compound & space group & case & method & result & measured \\
\hline
lithium phosphide & Pm$\bar{3}$n & - & GGA-PBEsol & a-axis lattice constant 4.718 angstrom; volumetric mass density 1.638 g/cm3; mean distance to the closest neighbouring atom 2.429 angstrom & Li3P (Na3As type, P63/mmc): density 1.43 g/cm³ (298 K) \\
CdZn$_{2}$SeTe$_{2}$ & P2 & -1.2% strain applied along the [010] axis & HSE & a-axis lattice constant 4.191 angstrom; b-axis length 9.639 angstrom; lattice parameter c 4.339 angstrom; volumetric mass density 6.179 g/cm3; mean distance to the closest neighbouring atom 2.632 angstrom; smallest first-neighbour distance of tellurium 2.659 angstrom & - \\
Tl$_{2}$Au$_{2}$Se$_{3}$S & Amm2 & +1.2% strain applied along the [010] axis & r²SCAN & a-axis lattice constant 3.619 angstrom; b-axis length 11.04 angstrom; lattice parameter c 10.94 angstrom; volumetric mass density 8.151 g/cm3; mean distance to the closest neighbouring atom 2.688 angstrom; smallest first-neighbour distance of sulfur 2.393 angstrom & - \\
In$_{3}$Al$_{2}$P$_{4}$Sb & R3m & +1.5% (0001) biaxial strain & r²SCAN & a-axis lattice constant 4.193 angstrom; lattice parameter c 50.77 angstrom; volumetric mass density 4.150 g/cm3; mean distance to the closest neighbouring atom 2.512 angstrom; smallest first-neighbour distance of antimony 2.647 angstrom; maximum first-shell Sb–neighbour separation r$_{max}$ 2.716 angstrom & - \\
PtIn2 & Fm-3m & - & r²SCAN & a-axis lattice constant 6.402 angstrom; volumetric mass density 10.75 g/cm3; mean distance to the closest neighbouring atom 2.772 angstrom; average distance between In and its 4 nearest neighbours 2.772 angstrom & a = 6.35 Å (C1 (fluorite or antifluorite type)), density 10.94 g/cm³ (damiaoite) \\
TiAuAl$_{2}$ & P4/mmm & - & r²SCAN & a-axis lattice constant 4.050 angstrom; lattice parameter c 3.831 angstrom; volumetric mass density 7.896 g/cm3; mean distance to the closest neighbouring atom 2.787 angstrom & - \\
AlB2-type tantalum diboride & P6/mmm & - & r²SCAN & a-axis lattice constant 3.088 angstrom; lattice parameter c 3.311 angstrom; volumetric mass density 12.30 g/cm3; mean distance to the closest neighbouring atom 1.999 angstrom; smallest first-neighbour distance of tantalum 2.433 angstrom; maximum first-shell Ta–neighbour separation r$_{max}$ 2.433 angstrom & a = 3.088, c = 3.226 Å (hexagonal), density 12.58 g/cm³ \\
VFeSb & P6$_{3}$/mmc & -3% strain applied along the [1$\bar{1}$00] axis & GGA-PBEsol & a-axis lattice constant 4.262 angstrom; lattice parameter c 5.217 angstrom; volumetric mass density 9.030 g/cm3; mean distance to the closest neighbouring atom 2.515 angstrom; smallest first-neighbour distance of antimony 2.469 angstrom; maximum first-shell Sb–neighbour separation r$_{max}$ 2.832 angstrom & - \\
ordered Hg$_{0.75}$Zn$_{0.25}$Se & R3m & - & r²SCAN & a-axis lattice constant 4.270 angstrom; lattice parameter c 42.21 angstrom; volumetric mass density 7.349 g/cm3; mean distance to the closest neighbouring atom 2.588 angstrom & - \\
NaMg$_{2}$InSe$_{4}$ & I$\bar{4}$2m & - & HSE & a-axis lattice constant 6.241 angstrom; lattice parameter c 11.67 angstrom; volumetric mass density 3.671 g/cm3; mean distance to the closest neighbouring atom 2.619 angstrom; average distance between Se and its 4 nearest neighbours 2.649 angstrom & - \\
Ti$_{3}$Ni$_{2}$Au$_{3}$ & P$\bar{6}$2m & - & r²SCAN & a-axis lattice constant 6.765 angstrom; lattice parameter c 3.067 angstrom; volumetric mass density 11.64 g/cm3; mean distance to the closest neighbouring atom 2.572 angstrom & - \\
BaMg$_{2}$N$_{2}$ & P$\bar{3}$m1 & - & r²SCAN & a-axis lattice constant 3.674 angstrom; lattice parameter c 6.699 angstrom; volumetric mass density 4.538 g/cm3; mean distance to the closest neighbouring atom 2.334 angstrom; smallest first-neighbour distance of magnesium 2.193 angstrom; maximum first-shell Mg–neighbour separation r$_{max}$ 2.196 angstrom & - \\